We ran r2SCAN meta-GGA on KAgF6 in R-3m (at 1.5 GPa) (remark: without LO-TO splitting) and found that its highest optical phonon frequency at Γ is 635 cm^-1.